A sheet of InSbSeTe2 (R3m) (2 layers) was studied in r²SCAN+D3(BJ) (remark: doubtful), where its work function equals 5.6 eV.
A silicon dopant on a gallium site in a sheet of gallium selenide (+2% in-plane biaxial strain, 1 in 18 substituted) was studied in PBEsol (remark: doubtful), where its work function equals 3.9 eV.
an In2GaN2As(010) slab (Imm2) (5.6 Å thick layer) was studied in r2SCAN, where its work function equals 4.3 eV.
a L11 CoPt(11-20) slab (8.0 Å thick layer) was studied in PBEsol, where its work function equals 5.0 eV.
Within PBE, a TaTiSi4(110) slab (F222) (6.2 Å thick layer) is found to have a work function of 4.4 eV.
Within RPBE, a film, in (110) orientation, of MnFePdSi (film thickness ~8 Å) is found to have a work function of 4.5 eV.
A (001) film of Mg2Zn (about 14 Å thick) was studied in LDA, where its work function equals 3.6 eV.
Within RPBE, a monoclinic Cr3Se4(110) slab (3.5 Å thick layer) is found to have a work function of 4.8 eV.